Simulation summary

BEEF-vdW on rev-vdW-DF2 geometries gives an ordered monolayer of the thiol C12H26S (R-SH → RS* + H*, R = dodecyl, H* on a surface anion) on bare (101) surface of anatase TiO2 (coverage 3.45 molecules nm⁻², 2 per surface cell) (remark: not checked against measurements; protons moved, so the layer isn't quite the equation's product) a reaction energy per molecule (from the uncoated surface and the gas, negative if favourable) of -1.26 eV.
BEEF-vdW on rev-vdW-DF2 geometries gives an ordered monolayer of the phosphonic acid C6H7O3P (R-PO(OH)2 → RPO3* + H2, R = phenyl) on pristine Co(0001) (coverage 4.76 molecules nm⁻², 2 per surface cell) (remark: not checked against measurements) a reaction energy per molecule (from the uncoated surface and the gas, negative if favourable) of -1.26 eV and a work function of the uncoated surface of 5.14 eV.
optB88-vdW on rev-vdW-DF2 geometries predicts that an ordered monolayer of the aminosilane C22H49NSi (O-H* + R-SiMe2(NMe2) → O-SiMe2R* + HNMe2, R = octadecyl) on hydroxyl-terminated α-Al2O3(0001) (bridging OH, 15.3 nm⁻²) (coverage 2.56 molecules nm⁻², 2 per surface cell) (remark: not checked against measurements) has a reaction energy per molecule (from the uncoated surface and the gas, negative if favourable) of -2.29 eV.
optB88-vdW on rev-vdW-DF2 geometries predicts that an ordered monolayer of the phosphonic acid C12H24F3O3P (R-PO(OH)2 → RPO3H* + H*, R = 12,12,12-trifluorododecyl, H* on a surface anion) on bare monoclinic WO3(001) substrate (coverage 3.69 molecules nm⁻², 2 per surface cell) (remark: not checked against measurements; protons moved, so the layer isn't quite the equation's product) has a reaction energy per molecule (from the uncoated surface and the gas, negative if favourable) of -3.47 eV.
r2SCAN+rVV10 on rev-vdW-DF2 geometries gives an ordered monolayer of the thiol C4H10S (R-SH → RS* + ½ H2, R = butyl) on bare Pt(111) (5 molecules per nm², 1 per cell) (remark: not checked against measurements) a reaction energy per molecule (from the uncoated surface and the gas, negative if favourable) of -1.88 eV and a work function of the uncoated surface of 5.84 eV.
r2SCAN+rVV10 on rev-vdW-DF2 geometries predicts that an ordered monolayer of the thiol C10H5F17S (R-SH → RS* + ½ H2, R = 1H,1H,2H,2H-perfluorodecyl) on pristine Au(111) (coverage 2.29 molecules nm⁻², 1 per surface cell) (remark: not checked against measurements; without the metal adatoms that real thiolates bind; without the herringbone reconstruction) has a reaction energy per molecule (from the uncoated surface and the gas, negative if favourable) of -1.61 eV.
r2SCAN+rVV10 on rev-vdW-DF2 geometries predicts that an ordered monolayer of the carboxylic acid C13H10O2 (R-COOH → RCOO* + ½ H2, R = biphenyl-4-yl) on pristine W(110) (coverage 4.72 molecules nm⁻², 2 per surface cell) (remark: not checked against measurements) has a reaction energy per molecule (from the uncoated surface and the gas, negative if favourable) of -2.99 eV and a work function of the uncoated surface of 5.01 eV.
BEEF-vdW on rev-vdW-DF2 geometries gives an ordered monolayer of the thiol C12H10S (R-SH → RS* + H*, R = biphenyl-4-yl, H* on a surface anion) on bare monoclinic ZrO2(-111) substrate (coverage 2.25 molecules nm⁻², 1 per surface cell) (remark: not checked against measurements) a reaction energy per molecule (from the uncoated surface and the gas, negative if favourable) of -1.67 eV.
BEEF-vdW on rev-vdW-DF2 geometries gives an ordered monolayer of the phosphonic acid C12H27O3P (R-PO(OH)2 → RPO3H* + ½ H2, R = dodecyl) on bare Cu(100) (3.94 molecules per nm², 1 per cell) (remark: not checked against measurements) a reaction energy per molecule (from the uncoated surface and the gas, negative if favourable) of -1.88 eV and a work function of the uncoated surface of 4.77 eV.
rev-vdW-DF2 predicts that an ordered monolayer of the aminosilane C8H21NSi (O-H* + R-SiMe2(NMe2) → O-SiMe2R* + HNMe2, R = butyl) on (101) surface of α-cristobalite SiO2 with a single-silanol density of 4.9 nm⁻² (coverage 2.45 molecules nm⁻², 2 per surface cell) (remark: not checked against measurements) has a reaction energy per molecule (from the uncoated surface and the gas, negative if favourable) of -1.04 eV and a reaction energy per area (from the uncoated surface and the gas, negative if favourable) of -2.5 eV/nm².
rev-vdW-DF2 gives an ordered monolayer of the thiol C11H24OS (R-SH → RS* + H*, R = 11-hydroxyundecyl, H* on a surface anion) on unfunctionalized Cu2O(111) (coverage 3.23 molecules nm⁻², 1 per surface cell) (remark: not checked against measurements; a non-stoichiometric surface may be more stable; includes a rearrangement of the surface) a reaction energy per molecule (from the uncoated surface and the gas, negative if favourable) of -2.58 eV and a reaction energy per area (from the uncoated surface and the gas, negative if favourable) of -8.3 eV/nm².
r2SCAN+rVV10 on rev-vdW-DF2 geometries gives an ordered monolayer of the thiol C6H6S (R-SH → RS* + ½ H2, R = phenyl) on bare TiN(100) (4.48 molecules per nm², 2 per cell) (remark: not checked against measurements) a reaction energy per molecule (from the uncoated surface and the gas, negative if favourable) of -1.53 eV and a work function of the uncoated surface of 2.78 eV.
rev-vdW-DF2 predicts that an ordered monolayer of the phosphonic acid C12H11O3P (R-PO(OH)2 → RPO3H* + ½ H2, R = biphenyl-4-yl) on pristine Mo(110) (coverage 3.58 molecules nm⁻², 1 per surface cell) (remark: not checked against measurements) has a reaction energy per molecule (from the uncoated surface and the gas, negative if favourable) of -3.34 eV, a reaction energy per area (from the uncoated surface and the gas, negative if favourable) of -12.0 eV/nm² and a work function of the uncoated surface of 4.83 eV.
r2SCAN+rVV10 on rev-vdW-DF2 geometries predicts that an ordered monolayer of the carboxylic acid C13H26O2 (R-COOH → RCOO* + H*, R = dodecyl, H* on a surface anion) on bare monoclinic HfO2(001) substrate (coverage 3.79 molecules nm⁻², 1 per surface cell) (remark: not checked against measurements; includes a rearrangement of the surface) has a reaction energy per molecule (from the uncoated surface and the gas, negative if favourable) of -3.64 eV.
r2SCAN+rVV10 on rev-vdW-DF2 geometries gives an ordered monolayer of the alcohol C8H18O (R-OH → RO* + ½ H2, R = octyl) on pristine Ru(0001) (coverage 3.97 molecules nm⁻², 1 per surface cell) (remark: not checked against measurements) a reaction energy per molecule (from the uncoated surface and the gas, negative if favourable) of -1.39 eV and a work function of the uncoated surface of 5.16 eV.
rev-vdW-DF2 gives an ordered monolayer of the phosphonic acid C12H27O3P (R-PO(OH)2 → RPO3H* + ½ H2, R = dodecyl) on pristine Rh(111) (coverage 4.02 molecules nm⁻², 1 per surface cell) (remark: not checked against measurements) a reaction energy per molecule (from the uncoated surface and the gas, negative if favourable) of -2.40 eV, a reaction energy per area (from the uncoated surface and the gas, negative if favourable) of -9.6 eV/nm² and a work function of the uncoated surface of 5.46 eV.
optB88-vdW on rev-vdW-DF2 geometries predicts that an ordered monolayer of the silanetriol C8H20O3Si (O-H* + R-Si(OH)3 → O-Si(OH)2R* + H2O, R = octyl) on 4H-SiC(0001), with one OH on each top Si atom (coverage 4.88 molecules nm⁻², 2 per surface cell) (remark: not checked against measurements; on the hexagonally stacked one of this polytype's two terraces; the silanes aren't cross-linked) has a reaction energy per molecule (from the uncoated surface and the gas, negative if favourable) of -0.77 eV.